Simulation summary

Σ3 (111)[1-10] symmetric tilt grain boundary in fcc Rh, pulled along its normal at 0 K with the lateral lattice held, 12-site bicrystal 2.7 Å across at its narrowest with boundaries 13 Å apart, 450 eV cutoff, strain counted from the clean bicrystal's length by r²SCAN => distance between the Rh-Rh neighbours that the load stretches most (at the highest stress) 3.02 Å, radius of the largest void, to the nearest nucleus (at the highest stress) 2.0 Å, largest lateral slip between neighbouring atoms (at the highest stress) 0.0 Å